Simulation summary

## tetragonal TlCuS (space group P4/nmm), same cell size and shape as TlCuSe
LDA results
lowest optical phonon at the zone centre (negative if imaginary): 25.01 cm⁻¹

## rhombohedral Ba4SrTe5 (space group R-3m)
PET-OMat-S (machine-learned potential) results
lowest optical phonon at the zone centre (negative if imaginary): 33.58 cm⁻¹
mean lattice thermal conductivity at 300 K: 3.957 W/(m K)
lattice thermal conductivity across the c axis at 300 K: 3.965 W/(m K)
lattice thermal conductivity along the c axis at 300 K: 3.940 W/(m K)
mean lattice thermal conductivity at 300 K with a single isotope of each element: 4.033 W/(m K)

## SrAg2GeSi (space group I4mm)
PET-OMat-S (machine-learned potential) results
lowest optical phonon at the zone centre (negative if imaginary): 78.91 cm⁻¹

## orthorhombic Cu2InGaSe2S2 (space group Fmm2)
r2SCAN results
lowest optical phonon at the zone centre (negative if imaginary): 62.21 cm⁻¹

## tetragonal Sc2NiGa (space group P4/mmm)
HSE06 results
lowest optical phonon at the zone centre (negative if imaginary): 91.40 cm⁻¹

## orthorhombic CaAg3Ga2 (space group Cmmm), (001) plane strained biaxially by -2%
HSE06 results
lowest optical phonon at the zone centre (negative if imaginary): 47.42 cm⁻¹

## tetragonal BaVNiP2 (space group I-4m2), (110) plane strained biaxially by +1.6%
r2SCAN results
lowest optical phonon at the zone centre (negative if imaginary): 73.16 cm⁻¹

## trigonal CaRe2O8 (space group P-3m1)
LDA results
remark: doubtful: it relaxed to a cell whose proportions differ from the given one's by over 8%
lowest optical phonon at the zone centre (negative if imaginary): 51.17 cm⁻¹

## cubic CaPdF6 (space group Fm-3m)
SevenNet-0 (machine-learned potential) results
lowest optical phonon at the zone centre (negative if imaginary): -74.95 cm⁻¹

## monoclinic CaFe3ZnAl (space group P2/m)
PET-OMat-S (machine-learned potential) results
lowest optical phonon at the zone centre (negative if imaginary): 125.4 cm⁻¹

## triclinic ZnIn2S2Se2 (space group P1), under 8 GPa
HSE06 results
lowest optical phonon at the zone centre (negative if imaginary): 72.30 cm⁻¹

## In6Al2O (space group Fm-3m)
SevenNet-0 (machine-learned potential) results
lowest optical phonon at the zone centre (negative if imaginary): -46.55 cm⁻¹

## Mn2FeGa (space group F-43m), -3% biaxial strain in the (001) plane, other dimensions held
PET-OMat-S (machine-learned potential) results
lowest optical phonon at the zone centre (negative if imaginary): 202.9 cm⁻¹

## TiAuGa2 (space group P4/mmm)
HSE06 results
lowest optical phonon at the zone centre (negative if imaginary): 84.40 cm⁻¹

## tetragonal PdAuMg (space group I4mm)
PBEsol results
lowest optical phonon at the zone centre (negative if imaginary): 115.9 cm⁻¹

## trigonal CoNiCuAl2 (space group P3m1), +4.5% shear deformation between [0001] and [1-100]
HSE06 results
lowest optical phonon at the zone centre (negative if imaginary): 154.4 cm⁻¹